According to r²SCAN+rVV10, a ferroelectric Pca2_1 Hf0.5Zr0.5O2(001) film sandwiched between W(110) electrodes under short-circuit conditions (8 cation planes thick, ordered alloy, bcc W strained to fit the film, abrupt single-domain model, polarization counted from cubic fluorite, with W in place of all the outermost cations and 1 O added for each outermost cation at its top interface, polarized away from the top interface, at the interface that the polarization points away from) (remark: not checked against measurements; the film became distorted at an interface; the film reconstructed here) has an areal density of contacts between oxygen in the film and tungsten in the electrode of 24.0 per nm², a shortest O(film)–W(electrode) distance of 1.98 Å, an average O(film)–W(electrode) contact distance of 2.14 Å, a W–W contact density across the film/electrode interface of 27.8 per nm², a shortest contact length between film W and electrode W atoms of 2.75 Å and a ⟨d⟩ of W(film)–W(electrode) contacts of 3.37 Å.
At the LAK on r²SCAN geometries level, an O atom (bonded to 1 Ga and 3 Zn at 1.91 to 2.10 Å) in non-crystalline In–Ga–Zn oxide with [In]:[Ga]:[Zn] = 1:2:1 (pristine, quenched model 2) (remark: such values missed their lab check; a learned potential made the glass) shows a ¹⁷O quadrupole coupling constant (C_Q) of -3.79 MHz.
At the r²SCAN + Landauer transport level, the B-decorated Σ13(510)/[001] STGB in bcc-Mo (interstitial occupancy, solute areal density of 1.32×10¹⁴ cm⁻²) (remark: this method missed its lab check on pure metals' clean boundaries; may not be converged) shows a ΔRA relative to the clean boundary of -0.042 fΩ m², a specific resistance (resistance × area) of 0.546 fΩ m², a mean reflection coefficient for electrons of 40.2 % and a G/A (Landauer) of 0.7367 ×10¹⁵ S/m².
At the LAK on r²SCAN geometries level, an In atom (neighbours O at 2.08, 2.10, 2.14 and 2.24 Å; nearest metal In at 3.26 Å; 2.17 Å from the defect) at an O vacancy (charge +1; the missing O was bonded to 2 In and 2 Zn; nearest metals In at 1.9 Å, In at 2.2 Å, Zn at 2.4 Å, Zn at 3.1 Å and Zn at 3.6 Å) in a-InGaZnO4 (low density, 5.53 g/cc) (remark: a learned potential made the glass; this form is never the stable one in HSE06) shows a s-orbital spin population in the atom's PAW sphere of 0.034 electrons, a p-orbital spin population in the atom's PAW sphere of 0.017 electrons and a net spin of d character in the atom's projector augmented-wave sphere of 0.002 electrons.
At the HSE06 on r²SCAN geometries level, an In atom (bonded to 4 O; to 5 O without the defect; 3.72 Å from the defect) at interstitial H (charge -1; as H on metal; nearest metals Ga at 1.7 Å, Ga at 1.8 Å, In at 2.7 Å, Zn at 3.0 Å and Ga at 3.3 Å) in amorphous In-Ga-Zn oxide (In:Ga:Zn = 2:1:2) (remark: such values missed their lab check, which had only other elements; a learned potential made the glass; usually not the lowest form at this charge) shows a ¹¹⁵In NMR quadrupolar coupling parameter C_Q of -201 MHz.
At the HSE level, wurtzite GaN with Zn on 25% of the cation sites and Nb on 12.5% of the cation sites (stress-free, one quasi-random Ga30Zn12Nb6N48 cell) (remark: not checked against measurements) shows a longitudinal wave velocity along the c axis at constant electric displacement of 7.12 km s⁻¹.
At the ωB97M-V//ωB97X-D3(BJ) level, the gas-phase dissociation SeMeCl → SeCl + CH3 (remark: not checked against measurements) shows a bond dissociation energy at 0 K of 2.59 eV.
According to optB88-vdW//rev-vdW-DF2, the transfer of one N(CH3)2 group from adsorbed Ta(N(CH3)2)4 to the Si-terminated TaSi2(10-12) surface to leave adsorbed Ta(N(CH3)2)3 (remark: the same calculation in rev-vdW-DF2 missed its lab check) has an Ea from the adsorbed reactant of 0.56 eV.